Formula, Space group, Case, Functional, Mean outward relaxation of the nearest neighbours around the defect [Å], Maximum host-atom displacement [Å]
HfS5Se3Sn3, Pm, "neutral vacant Se site (VSe) (next to 1 Hf and 2 Sn), 36-atom cell", r2SCAN+D3(BJ), 0.149, 0.327
CdMg2Te4Zn, R3m, "neutral Mg-on-Cd antisite (MgCd), 32-atom cell", DFT-HSE06, -0.036, 0.038
Cd3Se2Te2Zn, Pm, "neutral vacant Cd site (VCd) (site 3 of 3), 32-atom cell", DFT-r2SCAN, -0.274, 0.369
KSe4TaTl2, I-42m, "neutral Tl-on-Ta antisite (TlTa), 32-atom cell", DFT-r2SCAN, 0.296, 0.322